Computed values

Calculations on SiH2(NHtBu)2 adsorbed on bare TiN(100) (coverage 0.56 per nm², intact) with vdW-DF2 yield a shortest Si_ads–N_surf bond distance of 1.77 Å.